Within r²SCAN+rVV10, a slab model of the orthorhombic Pbcn Hf0.5Zr0.5O2 (111) surface (free-standing, 8 cation layers) (Miller indices referred to a 4.9 × 5.7 × 5.2 Å cell, alternating Hf and Zr planes, clean surface) (remark: not checked against measurements; it may have no barrier to the lower form; only metastable) is found to have an average net cation charge from Bader analysis in cation layer 7, counted from the termination with the higher vacuum level of 2.68 e and an average net cation charge from Bader analysis in cation layer 8, counted from the termination with the higher vacuum level of 2.62 e.